First-principles data

Compound  Space group  Method  Theoretical G0W0+SOC band-gap mismatch relative to a target of 1.7 eV [eV]
Ba2Zn2As2O  C2/m, no. 12  derived from G0W0 from r2SCAN (with r2SCAN's spin-orbit coupling added)  0.08
KGeSiH  P-3m1, no. 164  derived from G0W0 from r2SCAN (with r2SCAN's spin-orbit coupling added)  0.72
Cs2TeI6  Fm-3m  derived from G0W0 from r2SCAN (with r2SCAN's spin-orbit coupling added)  0.32
bismuth selenoiodide  Pnma, no. 62  derived from G0W0 from r2SCAN (with r2SCAN's spin-orbit coupling added)  0.09